monoclinic C13H14N4S (Pc, No. 7) was studied in r2SCAN+rVV10, where its field gradient Vzz (S) equals 21.1 ×10²¹ V/m², its field gradient's asymmetry (S) equals 0.68, its quadrupole coupling size (S) equals 35.4 MHz and its highest NQR line (S) equals 19.0 MHz.
rhombohedral CuAsO3 (R-3, No. 148) was studied in r²SCAN, where its field gradient Vzz (Cu) equals 2.73 ×10²¹ V/m², its field gradient's asymmetry (Cu) equals 0.00, its quadrupole coupling size (Cu) equals 14.5 MHz, its highest NQR line (Cu) equals 7.26 MHz, its field gradient Vzz (As) equals 1.83 ×10²¹ V/m² and its field gradient's asymmetry (As) equals 0.00.
Within r²SCAN, orthorhombic Ca3MgAu3 (Cmcm, No. 63) is found to have a field gradient Vzz (Mg) of 2.18 ×10²¹ V/m², a field gradient's asymmetry (Mg) of 0.02, a quadrupole coupling size (Mg) of 10.5 MHz and a highest NQR line (Mg) of 3.15 MHz.
Within r²SCAN, orthorhombic CaAg2ZnGa (Imm2, No. 44) is found to have a field gradient Vzz (Ca) of 1.15 ×10²¹ V/m², a field gradient's asymmetry (Ca) of 0.92, a quadrupole coupling size (Ca) of 1.13 MHz, a highest NQR line (Ca) of 0.220 MHz, a field gradient Vzz (Zn) of 2.46 ×10²¹ V/m² and a field gradient's asymmetry (Zn) of 0.98.
Hg2AsP2Cl (C2/c) was studied in r²SCAN, where its field gradient Vzz (Cl) equals -3.31 ×10²¹ V/m², its field gradient's asymmetry (Cl) equals 0.29, its quadrupole coupling size (Cl) equals 6.54 MHz and its highest NQR line (Cl) equals 3.32 MHz.
Within r2SCAN+rVV10, triclinic C10H16CdN2O4S4 (P-1, No. 2) is found to have a field gradient Vzz (N) of -2.90 ×10²¹ V/m², a field gradient's asymmetry (N) of 0.34, a quadrupole coupling size (N) of 1.43 MHz, a highest NQR line (N) of 1.19 MHz, a field gradient Vzz (Cd) of -10.3 ×10²¹ V/m² and a field gradient's asymmetry (Cd) of 0.52.
Within r2SCAN+U, monoclinic Ag2CrO2(PO4) (C2/m, No. 12) is found to have a field gradient Vzz (P) of 1.06 ×10²¹ V/m² and a field gradient's asymmetry (P) of 0.49.
Within r²SCAN, rhombohedral Sc4Cu2AuAl (R-3m, No. 166) is found to have a field gradient Vzz (Cu) of 1.19 ×10²¹ V/m², a field gradient's asymmetry (Cu) of 0.00, a quadrupole coupling size (Cu) of 6.32 MHz, a highest NQR line (Cu) of 3.16 MHz, a field gradient Vzz (Al) of -0.68 ×10²¹ V/m² and a field gradient's asymmetry (Al) of 0.00.
Within r2SCAN+rVV10, monoclinic Tl5LaSe4 (C2/m, No. 12) is found to have a field gradient Vzz (La) of 2.70 ×10²¹ V/m², a field gradient's asymmetry (La) of 0.72, a quadrupole coupling size (La) of 13.5 MHz and a highest NQR line (La) of 2.72 MHz.
orthorhombic PrCoAl4 (Pmma, No. 51) was studied in r²SCAN, where its field gradient Vzz (Co) equals -1.87 ×10²¹ V/m², its field gradient's asymmetry (Co) equals 0.19, its quadrupole coupling size (Co) equals 19.0 MHz and its highest NQR line (Co) equals 4.05 MHz.
monoclinic Rb2TiCl4F2 (C2/m, No. 12) was studied in r2SCAN+rVV10, where its field gradient Vzz (Rb) equals -0.56 ×10²¹ V/m², its field gradient's asymmetry (Rb) equals 0.12, its quadrupole coupling size (Rb) equals 1.79 MHz, its highest NQR line (Rb) equals 0.899 MHz, its field gradient Vzz (Ti) equals -8.96 ×10²¹ V/m² and its field gradient's asymmetry (Ti) equals 0.08.
Within r²SCAN, HfZrIr (Pnma) is found to have a field gradient Vzz (Hf) of 10.5 ×10²¹ V/m², a field gradient's asymmetry (Hf) of 0.77, a quadrupole coupling size (Hf) of 859 MHz, a highest NQR line (Hf) of 172 MHz, a field gradient Vzz (Zr) of -3.87 ×10²¹ V/m² and a field gradient's asymmetry (Zr) of 0.29.